Simulation summary

According to r2SCAN+rVV10, the (110) facet of Zr2CoNiSb2 [#122] (4.3 Å film) has a calculated bandgap energy of 0.00 eV. According to r2SCAN+rVV10, the (010) surface of In2MnZr2S6 [C2/m] (10.9 Å film) (remark: not the ground state) has a CBM depth below vacuum of 4.39 eV. At the r²SCAN level, the (110) surface of RhNiCuGa [F-43m] (6.1 Å film) shows a surface energy γ of 1.89 J/m2. According to GGA-PBEsol, a neutral hydrogen interstitial defect in MgIrP [#62] (24-atom cell) has an electronic DOS in a window of about ±0.4 eV centered on the Fermi energy of 0.340 states/eV per atom. According to r²SCAN, the (010) facet of CoPTe [#14] (11.5 Å film) has a CBM depth below vacuum of 4.83 eV. At the r²SCAN level, the (100) facet of IrAu2Zn5 [#139] (10.0 Å film) (remark: doubtful: the cells may differ in a second way, such as a distortion that only some of them made, so their differences needn't come from the stated change) shows a slab thickness between the outermost nuclei of 8.513 Å. According to EAM (force field), Ni5Cu7 [#156] has a K_0 of 136 GPa. At the GGA-PBEsol level, the (100) surface of SrAu2Ag2 [I4/mmm] (6.2 Å film) shows an E_vac − E_F of 3.63 eV. At the LDA level, the (11-20) facet of Bi2AsSe [#166] (10.2 Å film) shows an E_vac − E_F of 4.50 eV. At the r²SCAN level, an antimony atom occupying a tellurium lattice site in KAuTe [#194] (1 in 8) (remark: doubtful) shows a net spin magnetisation per cell of 0.331 μ_B and a largest single-site spin moment (m_max) of 0.038 μ_B. At the HSE12s level, the (010) surface of SrLaGa2 [P21/m] (8.7 Å film) shows a calculated bandgap energy of 0.00 eV. According to r2SCAN+rVV10, a nickel atom occupying a zinc lattice site in chalcopyrite zinc tin arsenide (1 in 8) (remark: doubtful: it includes the strain energy of another functional's geometry) has a substitution energy E_sub of 1.00 eV. According to GGA-PBEsol, ordered CdS0.2Se0.8 [#119] has a Debye temperature from elastic constants of 188.4 K. At the HSE level, Tl4SiS4 [Cc] shows a calculated width of the largest electronic gap close to E_F of 2.654 eV and a calculated gap between the highest occupied and lowest unoccupied levels of 2.654 eV. In the lab, Tl4SiS4 (phase not stated) shows a band gap of 2.2 eV. At the GGA-PBEsol level, Ta2NbWIr [Fmm2] (remark: doubtful: it relaxed to a cell whose proportions differ from the given one's by over 8%) shows a volume of 16.5 Å^3/atom. At the r²SCAN level, ordered Cs0.5Rb0.5Na2Ag3P2 [#10] shows a formation energy per atom of -0.36 eV per atom. According to rVV10, a sheet of SnPt2O6 [C2/m] (1 layer) has a harmonic average of the effective mass of holes over crystal directions of 1.508 m_e. At the r²SCAN level, a neutral Ni-on-As antisite in CoNiAs [Pnma] (24-atom cell) shows an electronic DOS in a window of about ±0.4 eV centered on the Fermi energy of 0.628 states/eV per atom, a spin polarization near E_F of -30.83 %, a net spin magnetisation per cell of 5.028 μ_B and a largest single-site spin moment (m_max) of 1.160 μ_B. At the r²SCAN level, a lead atom occupying a bismuth lattice site in Pd9CuBi2 [#123] (1 in 4) shows a lattice constant a of 4.043 Å, a lattice constant c of 11.85 Å, an average distance from the dopant site to its 12 nearest neighbors of 2.872 Å and a relative change in volume per atom of -0.339 %. At the PET-OMAD-S (machine-learned potential) level, YSc3In4N8 [#160] shows a K_0 of 181 GPa. At the GGA-PBEsol level, Sc2AlB3N6 [#157] shows a formation energy per atom of -0.89 eV per atom. At the r2SCAN+D3(BJ)-ATM level, an oxygen atom occupying a phosphorus lattice site in AgCu5P [#123] (1 in 4) shows a substitution energy E_sub of 0.33 eV. According to r2SCAN+SOC, the (100) surface of SrRuPF [P4/nmm] (6.0 Å film) has an electronic DOS in a window of about ±0.2 eV centered on the Fermi energy of 0.387 states/eV per atom. At the HSE12 level, the (11-20) facet of HgSnS [#156] (9.9 Å film) shows a CBM depth below vacuum of 3.45 eV.